crystal  symmetry  case  functional  remark  harmonic wavenumber [cm-1]  harmonic wavenumber (64-site cell, one k-point) [cm-1]  harmonic wavenumber (¹⁵N in place of ¹⁴N at the defect's N) [cm-1]
diamond cubic Si  Fd-3m, #227  Ge on a lattice site adjacent to the N interstitial, charge 0, Cs symmetry, local vibrational mode: the 2nd highest of 3 found about its light atoms  r2SCAN  further local modes may be missing  778  763  759